Computed values

Formula; Space group; Method; Remark; Result; observed
P42/mnm GeO2(101) on I41/a SrAu2O4(110); -; r2SCAN+rVV10 with HSE06 band edges; -; "valence offset (film less substrate) -0.647 eV; conduction offset (film less substrate) -0.0257 eV"; -
Re(0001) on TiO2(101) (rutile structure); -; r2SCAN+rVV10; this method failed a lab check: a work of adhesion's change between two substrates; "work of separation 1.69 J/m²; work of adhesion (at most twice the metal's surface energy) 1.69 J/m²; contact angle 118 degrees"; -
BaCuAlSi2S7; P31; r2SCAN; -; energy above competing phases 43 meV/atom; -
Ta12Ni11B10; P-6m2; revTPSS; -; "density 12.78 g/cm³; states at Fermi level 0.47 per eV per atom"; -
aluminum carbide (0001) (R3̄m) covered by bismuth tantalate (010) (Pnna); -; r2SCAN+rVV10 with HSE06 band edges; -; "valence offset (film less substrate) -2.08 eV; conduction offset (film less substrate) -0.00614 eV"; -
TaCrBe; Imma; PBEsol; -; energy of formation -0.09 eV per atom; -
monoclinic HfNF; P2₁/c; r2SCAN; -; theoretical least direct gap 3.36 eV; -
zinc sulfide (100) (F4̄3m) covered by titanium trialuminide (001) (I4/mmm), fit 2; -; r2SCAN+rVV10; this method failed a lab check: work of separation; work of separation 1.90 J/m²; -
potassium magnesium fluoride (100) (Pm3̄m) covered by barium zinc oxysulfide (010) (Cmcm); -; r2SCAN+rVV10 with HSE06 band edges; -; "valence offset (film less substrate) 3.51 eV; conduction offset (film less substrate) -2.91 eV"; -
germanium selenide monolayer on a zirconium silicon selenide electrode; -; r2SCAN+rVV10; -; "unrelaxed work of separation 0.341 J/m²; spacing 3.25 Å; work function of the contact 4.87 eV; change of vacuum level on adding the sheet -0.0366 eV"; -
Fm-3m TaN(100) on P63/mmc BN(0001); -; r2SCAN+rVV10; this method failed a lab check: work of separation; work of separation 0.528 J/m²; -
β-Ga₁.₅Al₀.₅O₃/β-Al₁.₂₅In₀.₅Ga₀.₂₅O₃ heterojunction, pseudomorphic on β-Al₁.₂₅In₀.₅Ga₀.₂₅O₃(2̄01); -; a dielectric-dependent hybrid + spin-orbit coupling; -; "electron barrier from the first layer into the second 0.347 eV; theoretical first layer's gap 5.28 eV; theoretical second layer's gap 5.59 eV"; -
trigonal Ni₃ZnAl₆; P3̄m1; PBEsol; -; net moment 0.00 μB per atom; -
sodium chloride (100) (Fm3̄m) contacted by LaPt₂ (100) (Fd3̄m); -; r2SCAN+rVV10 with HSE06 band edges; this method failed a lab check: a barrier's change between two metals on one substrate; "electron barrier 2.04 eV; hole barrier 4.64 eV"; -
zirconium nitride (100) (Fm3̄m) covered by TmMg (100) (Pm3̄m); -; r2SCAN+rVV10; -; "work of separation 2.17 J/m²; shortest distance across 2.44 Å; contact potential 1.01 eV"; -
hexagonal Hf₅ZrTi₃; P6₃/mcm; r2SCAN; -; "shear modulus 61 GPa; Young's modulus 152 GPa"; -
osmium diantimonide (110) (Pnnm) covered by magnesium oxide (100) (Fm3̄m), fit 3; -; r2SCAN+rVV10 with HSE06 band edges; -; "valence offset (film less substrate) -1.55 eV; conduction offset (film less substrate) 4.25 eV"; -
Ga0.25In0.75As/In0.1875Al0.8125As0.5625Sb0.4375 heterojunction, pseudomorphic on Ga0.25In0.75As(001); -; HSE06 + spin-orbit coupling; -; "electron barrier from the first layer into the second 1.09 eV; hole barrier from the first layer into the second 0.0146 eV; theoretical first layer's gap 0.423 eV; theoretical second layer's gap 1.53 eV"; -
gallium oxide (100) (C2/m) covered by strontium sulfide (100) (Fm3̄m); -; r2SCAN+rVV10; -; "work of separation 0.514 J/m²; shortest distance across 2.58 Å; interface dipole -0.833 eV"; -
trigonal TiNi₉Ge₂; P3̄m1; r2SCAN; -; "density 8.96 g/cm³; cohesive energy 4.82 eV/atom; states at Fermi level 0.415 per eV per atom"; -
zinc sulfide (110) (F4̄3m) contacted by manganese aluminum (201) (P4/mmm); -; r2SCAN+rVV10 with HSE06 band edges; this method failed a lab check: a barrier's change between two metals on one substrate; "electron barrier 1.05 eV; hole barrier 2.35 eV"; -
Ni3Sn-type Ti₃In; -; r2SCAN; -; volume 18.0 Å³ per atom; -
calcium oxide (100) (Fm3̄m) covered by rubidium bromide (100) (Fm3̄m); -; r2SCAN+rVV10 with HSE06 band edges; -; "valence offset (film less substrate) -1.74 eV; conduction offset (film less substrate) -1.69 eV"; -
BN; F-43m; HSE06; -; theoretical band gap 5.80 eV; band gap 6.4 eV (cubic)